Computed values

compound	system	method	result
atomic boron on the stepped (211) surface of iridium	lowest-energy site at a coverage of 1.4 B/nm²	rev-vdW-DF2	height of B relative to the top atomic plane of the clean surface 0.04 Å; distance between B and the closest Ir atom 2.10 Å; Bader charge of the boron atom 0.28 e
atomic boron on the stepped (211) surface of rhodium	lowest-energy site at a coverage of 1.4 B/nm²	rev-vdW-DF2	height of B relative to the top atomic plane of the clean surface -0.21 Å; distance between B and the closest Rh atom 2.03 Å; Bader charge of the boron atom 0.27 e